Simulation summary

Within B3LYP-D4/C-PCM with no outer waters, aqueous [Hf(C2H3O2)2(H2O)4]²⁺ (dodecahedral, singlet, ligand bound by 4 carboxyl O; ligand, in any protonation state: acetate) is found to have a largest harmonic wavenumber of 3809 1/cm.